- Cd2AsCl [P3m1], +2% biaxial strain in the (0001) plane: PBE volume per atom 31.7 Å^3/atom
- monoclinic Pt5S4 [P2_1/c, monoclinic]: PET-OMAD-S (machine-learned potential) volume per atom 16.4 Å^3/atom
- monoclinic AlYIn2N4 [Cm, monoclinic]: PBE volume per atom 15.1 Å^3/atom
- vacancy-ordered double perovskite SnRb2Br6 [Fm-3m, cubic], biaxial ε_∥ = -1.5%, (001) plane: PBEsol volume per atom 32.8 Å^3/atom